Q: What does ωB97M-V//r2SCAN+rVV10 with a CCSD(T) cluster correction give for the reaction O-H* + AlCl3 → O-AlCl2* + HCl (first ligand exchange) on amorphous SiO2 with 4.1 OH per nm² (1.45 nm² cell) (remark: r2SCAN+rVV10 missed its lab check on barriers; a lower path may exist; one patch of a glass that a learned potential made)?
A: The activation energy with respect to the adsorbed reactant is 0.88 eV, the ΔETS with reactants at infinite separation as reference is -0.95 eV, the activation energy of the reverse reaction starting from the adsorbed products is 0.23 eV and the Ea,overall incl. desorption (largest energy increase from any state to a later one) is 0.88 eV.

Task: estimate the HSE06-D3(BJ)//r2SCAN+rVV10 result for the reaction SiH2Cl2(g) → SiH2Cl* + Cl* (dissociative adsorption) at neighbouring atoms of two dimers in one row (bare Si and bare Si) on H-terminated Si(001)-(2×1) except at the reaction site (2.36 nm² supercell) (remark: r2SCAN+rVV10 missed its lab check on barriers).
Answer: activation energy with respect to the adsorbed reactant 0.29 eV, ΔETS with reactants at infinite separation as reference -0.26 eV, reverse barrier 2.48 eV and ΔE‡_overall, largest rise from any state to a subsequent one 0.29 eV

Task: estimate the HSE06-D3(BJ)//r2SCAN+rVV10 result for the etch step *TiF2 + *O + HF(g) + H2O(g) → *TiF2-F + *O-H + H2O(g) (HF splitting its H-F bond over TiF2 and O, with H2O as the proton's relay) on fluorinated anatase TiO2(101), with 5.2 terminal F and 5.2 bridging F per nm² (1.16 nm² supercell) (remark: not checked against measurements; a higher saddle may lie on the way; the saddle covers only a later part of the step).
Answer: reaction barrier with respect to the adsorbed reactant 0.76 eV, saddle-point energy relative to the separated reactants 0.09 eV and Ea,overall (largest rise from any state to a later one, incl. desorption) 1.42 eV

Q: What does r2SCAN+rVV10 give for the reaction C2H3O2* + H2O → AcOH + OH* at a full inhibitor layer of acetic acid (bound by AcOH + NH2* → C2H3O2* + NH3; 4.3 per nm²) on a-Si3N4 with an areal density of 4.3 per nm² for NH2 and 4.3 per nm² for NH (surface cell area 1.16 nm²) (remark: this method missed its lab check on layers' densities and losses; its edge-sharing tetrahedra may be unusually reactive; one patch of a glass that a learned potential made; the saddle covers only part of the step; the slab has a lower form; the top comes before the co-reactant splits)?
A: The energy barrier with respect to the adsorbed state is 0.91 eV and the ΔE‡ relative to the separated reactants is 0.27 eV.

Task: estimate the r2SCAN+rVV10 result for the reaction CH3S* + H2 → MeSH + H* at a full inhibitor layer of methanethiol (bound by MeSH → CH3S* + ½ H2; 7.8 per nm²) on bare (110) face of molybdenum (surface cell area 1.54 nm²) (remark: this method missed its lab check on layers' densities and losses).
Answer: energy barrier with respect to the adsorbed state 0.99 eV, ΔE‡ relative to the separated reactants 0.95 eV, reaction energy to the adsorbed products, relative to the separated reactants 0.83 eV, reaction energy from the separated reactants to the separated products 1.38 eV, annealed-surface reaction energy, separated reactants to separated products 0.88 eV and byproduct desorption energy, E_des 0.55 eV

Q: What does r2SCAN+rVV10 give for the reaction O-H* + HfI4 → O-HfI3* + HI on TiN(111) terminated by a full O overlayer where the next N plane would sit, with one H per three O (surface cell area 0.93 nm²) (remark: this method missed its lab check on barriers)?
A: The energy barrier with respect to the adsorbed state is 0.69 eV and the ΔE‡ relative to the separated reactants is -0.74 eV.

Task: estimate the r2SCAN+rVV10 result for the reaction O-H* + MoOCl4 → O-MoCl4(OH)* on amorphous Ta2O5 surface bearing 4.7 OH groups per nm² (surface cell area 1.27 nm²) (remark: this method missed its lab check on barriers; includes a surface proton's move; one patch of a glass that a learned potential made; the slab has a lower form).
Answer: energy barrier with respect to the adsorbed state 0.73 eV

Task: estimate the HSE06-D3(BJ)//r2SCAN+rVV10 result for the reaction Al (adatom) + In (top layer) → Al (top layer) + In (adatom) (an adatom's exchange into the top layer) on clean (110) surface of InAs (1.57 nm² supercell) (remark: not checked against measurements; its electronic state is in doubt).
Answer: activation energy 0.66 eV and reverse barrier 1.52 eV